Simulation summary

| Compound | Symmetry | System | Theory | Result |
|---|---|---|---|---|
| BaLiP | P-62m, #189 | biaxially strained by +2.4% in the (0001) plane | GGA-PBE | theoretical band gap 0.72 eV |
| Al2CuNi | P3m1, #156 | - | GGA-PBE | density of states within about 0.2 eV of the Fermi level 0.450 states/eV per atom; mean Fermi velocity 5.362 10⁵ m/s |